First-principles data

- (111) surface of copper, initially bare, with 9.1 hydrogen atoms added per square nanometer, recoil ejection of CuH from the surface, kick along the outward normal to the group CuH as a whole with ligands that it shared with its neighbours, which has 9 Cu-Cu, 1 Cu-H and 2 H-Cu bonds to the surface and whose Cu lies 0.93 Å below the highest atom, 0.66 nm² cell at 0 K, one trajectory after a recoil of 5.359 eV, the departing fragment being the kicked atoms with any ligands that hung on them, less any that have broken away: r²SCAN molecular dynamics sphere-integrated spin magnetization of the escaping fragment at 136.15 fs 0.21 μB, sphere-integrated spin magnetization of the escaping fragment at 188.49 fs 0.30 μB
- α-cristobalite SiO2(101) with 4.9 Si-CH3 per nm², recoil ejection of Si(CH3) from the surface, kick along the outward normal to the group Si(CH3) as a whole, which has 3 Si-O bonds to the surface and whose Si lies 2.42 Å below the highest atom, 1.63 nm² cell at 0 K, one trajectory after a recoil of 27.35 eV, the departing fragment being the kicked atoms with any ligands that hung on them, less any that have broken away: r²SCAN molecular dynamics sphere-integrated spin magnetization of the escaping fragment at 259.41 fs 0.00 μB, sphere-integrated spin magnetization of the escaping fragment at 302.91 fs 0.00 μB
- hydroxylated monoclinic ZrO2(-111), with 4.5 bridging OH per nm², recoil ejection of Zr from the surface, kick along the outward normal to the Zr atom, which has 6 Zr-O bonds to the surface and lies 2.05 Å below the highest atom, 1.33 nm² cell at 0 K, one trajectory after a recoil of 23.0 eV, the departing fragment being the kicked atoms with any ligands that hung on them, less any that have broken away: r²SCAN molecular dynamics (remark: may be off, as the trajectory didn't conserve energy well) sphere-integrated spin magnetization of the escaping fragment at 7.85 fs 0.00 μB, sphere-integrated spin magnetization of the escaping fragment at 16.21 fs 0.00 μB, sphere-integrated spin magnetization of the escaping fragment at 23.68 fs 0.00 μB, sphere-integrated spin magnetization of the escaping fragment at 34.18 fs 0.00 μB, sphere-integrated spin magnetization of the escaping fragment at 47.68 fs 0.00 μB, sphere-integrated spin magnetization of the escaping fragment at 64.18 fs 0.00 μB